First-principles data

We ran r2SCAN+rVV10 on bis(ethylbenzene)molybdenum adsorbed on a full inhibitor layer of acetic acid (bound by AcOH → C2H3O2* + ½ H2; 5.6 per nm²), less one molecule per cell, on bare TiN(100) slab (cell footprint 1.78 nm²) and found that its nearest-neighbour distance from the molecule's H to surface Ti is 3.13 Å, its vertical distance of the precursor's Mo above the undisturbed layer's highest heavy atom is 1.8 Å and its net QTAIM (Bader) charge of the adsorbed species is 0.16 e.
We ran r2SCAN+rVV10 on tetrakis(dimethylamido)hafnium adsorbed on a full inhibitor layer of trimethoxy(propyl)silane (bound by Si(nPr)(OMe)3 + H* → SiC5H13O2* + CH4O; 2.0 per nm²), less one molecule per cell, on amorphous TiO2 with 4.1 OH/nm² (cell footprint 1.46 nm²) (remark: one patch of a glass that a learned potential made) and found that its nearest-neighbour distance from the molecule's H to surface Ti is 2.92 Å, its vertical distance of the precursor's Hf above the undisturbed layer's highest heavy atom is 1.3 Å and its net QTAIM (Bader) charge of the adsorbed species is 0.04 e.